{"compound": "cubic AuCu2Al", "space_group": "F-43m", "method": "TM", "remark": "doubtful: it includes the strain energy of another functional's geometry", "formation energy [eV per atom]": -0.19}
{"compound": "monoclinic NbRu3O8", "space_group": "C2/m", "method": "r²SCAN", "formation energy [eV per atom]": -1.65}
{"compound": "orthorhombic RuZr2N", "space_group": "Immm", "method": "GGA-PBEsol", "formation energy [eV per atom]": -0.71}
{"compound": "monoclinic ZrRuSi", "space_group": "P2_1/m", "method": "r²SCAN", "formation energy [eV per atom]": -0.94}
{"compound": "triclinic C20H8Br2Mn2O8S2", "space_group": "P-1", "method": "DFT-LDA", "formation energy [eV per atom]": -0.35}
{"compound": "monoclinic CdZn2HgSe3Te", "space_group": "Cm", "system": "ordered Cm structure with 50% unlike-atom pairs", "method": "r²SCAN", "formation energy [eV per atom]": -0.59}
{"compound": "monoclinic C7H8N4Te", "space_group": "P2_1", "method": "r²SCAN+D3(BJ)", "formation energy [eV per atom]": 0.00}
{"compound": "orthorhombic HfZr2Ru4Ge2Si2", "space_group": "Immm", "method": "r²SCAN+D3(BJ)", "formation energy [eV per atom]": -0.80}
{"compound": "RhCo2CuAl4", "space_group": "R-3m", "method": "OFR2", "remark": "doubtful: it includes the strain energy of another functional's geometry", "formation energy [eV per atom]": -0.58}
{"compound": "rhombohedral Co2Ru2Ni3", "space_group": "R3m", "method": "r²SCAN", "remark": "doubtful: it includes the strain energy of another functional's geometry", "formation energy [eV per atom]": 0.15}
{"compound": "rhombohedral CaPd4O8", "space_group": "R-3m", "method": "GGA-PBEsol", "formation energy [eV per atom]": -0.84}
{"compound": "orthorhombic Ag2CdSiSe2Te2", "space_group": "Fmm2", "method": "GGA-PBEsol", "formation energy [eV per atom]": -0.20}
{"compound": "triclinic ScAl3P4S12Se4", "space_group": "P1", "method": "GGA-PBEsol", "formation energy [eV per atom]": -0.58}
{"compound": "monoclinic Co2Ni2AgAl5", "space_group": "P2/m", "method": "GGA-PBEsol", "formation energy [eV per atom]": -0.51}
{"compound": "WTi2SiC4", "space_group": "P3m1", "method": "MS1", "remark": "doubtful: it includes the strain energy of another functional's geometry", "formation energy [eV per atom]": 0.11}
{"compound": "tetragonal Ti4CuAl", "space_group": "P4/mmm", "method": "vdW-DF3-opt1", "remark": "doubtful: it includes the strain energy of another functional's geometry", "formation energy [eV per atom]": -0.19}
{"compound": "trigonal In3Al3P4As2", "space_group": "P3m1", "method": "AM05", "remark": "doubtful: it includes the strain energy of another functional's geometry", "formation energy [eV per atom]": -0.31}
{"compound": "trigonal HfV3Pb2C2", "space_group": "P3m1", "method": "r²SCAN", "formation energy [eV per atom]": -0.37}
{"compound": "PdIn2Br4Cl2", "space_group": "I4/mmm", "method": "GGA-PBEsol", "formation energy [eV per atom]": -0.61}
{"compound": "RbAg3F6", "space_group": "Cmmm", "method": "GGA-PBEsol", "formation energy [eV per atom]": -1.43}
{"compound": "tetragonal Hf2RhPd3", "space_group": "P4mm", "method": "PET-MAD-S 1.6 (machine-learned potential)", "formation energy [eV per atom]": -0.80}
{"compound": "tetragonal La2NiCu", "space_group": "P4/mmm", "method": "OFR2", "remark": "doubtful: it includes the strain energy of another functional's geometry", "formation energy [eV per atom]": -0.16}
{"compound": "orthorhombic SnBi2Se2Te2", "space_group": "Imm2", "method": "PET-MAD-S 1.6 (machine-learned potential)", "formation energy [eV per atom]": -0.25}
{"compound": "tetragonal CaIr2Al7", "space_group": "I4/mmm", "method": "r²SCAN", "formation energy [eV per atom]": -0.58}
{"compound": "tetragonal Co2Ir4GaAl", "space_group": "P4/mmm", "method": "MACE-MPA-0 (machine-learned potential)", "formation energy [eV per atom]": -0.23}
{"compound": "orthorhombic YHfNO2", "space_group": "I2_12_12_1", "method": "HSE", "formation energy [eV per atom]": -3.01}
{"compound": "Tl2MnAlF7", "space_group": "Imma", "method": "PBE+U", "formation energy [eV per atom]": -2.99}
{"compound": "orthorhombic Ca2IrRhZn4", "space_group": "Amm2", "method": "vdW-DF3-opt2", "remark": "doubtful: it includes the strain energy of another functional's geometry", "formation energy [eV per atom]": -0.40}
{"compound": "V7Ge", "space_group": "I4/mmm", "method": "PET-OMat-S (machine-learned potential)", "formation energy [eV per atom]": -0.12}
{"compound": "Ti8GaN4", "space_group": "I4/m", "method": "GGA-PBEsol", "formation energy [eV per atom]": -1.40}
{"compound": "NbGe2O6", "space_group": "P-31m", "method": "TPSS", "remark": "doubtful: a missing or small moment may come from starting with too little spin, or none", "formation energy [eV per atom]": -1.87}
{"compound": "rhombohedral Zr3WSe6", "space_group": "R-3", "method": "r²SCAN", "formation energy [eV per atom]": -1.19}